Within r2SCAN with HSE06 band edges, Ga-site vanadium in WZ gallium arsenide (at the chemical potential limit most favorable to the defect) is found to have a formation energy with Fermi level at valence band top (charge +2) of 2.19 eV, a formation energy with Fermi level at valence band top (charge +1) of 1.52 eV, a formation energy with Fermi level at valence band top (charge 0) of 1.22 eV, a formation energy with Fermi level at valence band top (charge -1) of 2.36 eV and a formation energy with Fermi level at valence band top (charge -2) of 4.29 eV.
A neutral missing Se atom in ordered ZnSe0.75S0.25 (No. 215) (selenium-rich environment) was studied in r2SCAN, where its unrelaxed formation energy equals 4.56 eV and its change of net moment equals 0.0 μB.
Sb-site Sn in half-Heusler PdYSb (at the chemical potential limit most favorable to the defect) was studied in r2SCAN with HSE06 band edges (remark: Its formation energy is below zero at every Fermi level, so either the crystal takes up this defect in bulk, or a competing phase that would limit it isn't listed), where its formation energy with Fermi level in mid gap equals -0.31 eV.
The (111) surface of beta-ruthenium tetraphosphide (outermost layer P, subsurface P and Ru) was studied in r2SCAN, where its work function equals 5.15 eV.